DFT results

hexagonal BaAg$_3$Te$_3$ (P6$_3$/m) was studied in DFT (r2SCAN) (remark: another defect is cheaper), where its E$_{form}$ of the lowest-energy stoichiometric antisite pair equals 1.73 eV.

Within DFT (r2SCAN), hexagonal ThMn$_2$Co$_3$ (P6/mmm) is found to have an E$_{form}$ of the lowest-energy stoichiometric antisite pair of -0.05 eV.